Simulation summary

formula, symmetry, system, theory, remark, H − H(P63/mmc) [meV atom⁻¹]
RbScO2, P4/nmm, at 3 gigapascals, LDA (VWN), doubtful: it includes the strain energy of another functional's geometry, 93.87